compound; symmetry; theory; result
NaMnP2O7; P21; r2SCAN+U; "effective density of valence states at 300 K 1.9e+20 per cm³; distance to the next valence band of its spin 0.25 eV; distance to the valence top of the other spin 0.79 eV"
Co2ScTiZr2; Ibam, orthorhombic; r²SCAN; "reflectance (450 nm) 53 %; reflectance (550 nm) 54 %; reflectance (633 nm) 54 %; reflectance (650 nm) 54 %"
AlZnZr; P-6m2, hexagonal; r²SCAN; "elastic constant (C11) 232 GPa; elastic constant (C12) 54.2 GPa; elastic constant (C13) 74.7 GPa; elastic constant (C33) 182 GPa; elastic constant (C44) 107 GPa"
Br6PuY; C2, monoclinic; r2SCAN+rVV10; "nearest neighbours (Y–Br) 2.79 Å; nearest neighbours (Pu–Br) 2.87 Å"